RPBE//r²SCAN+rVV10 predicts that the reaction Y-O-H* + SiCl4 → Y-O-SiCl3* + HCl (next cycle's ligand exchange; following O-H* + YCp3 → O-Y(C5H5)2* + CpH and then O-Y(C5H5)2* + H2O → O-Y(C5H5)(OH)* + CpH and then O-Y(C5H5)(OH)* + H2O → O-Y(OH)2* + CpH; the grafted Y is bonded to three O and one OH of the surface) on hydroxylated α-cristobalite SiO2(101) (single silanols, 4.9 OH/nm²) (1.63 nm² cell) (remark: r2SCAN+rVV10 missed its lab check on barriers; a barrierless path may exist; a higher saddle may lie on the way; a surface group had already gained or lost an atom, unlike in the equation; the starting fragment isn't quite the equation's) has an activation barrier (from the adsorbed state) of 0.42 eV, a transition-state energy (relative to the separated reactants) of 0.47 eV, a reverse barrier (largest rise from a minimum to a saddle) of 1.18 eV and an overall barrier (largest rise from any state to a later one, desorption included) of 0.47 eV.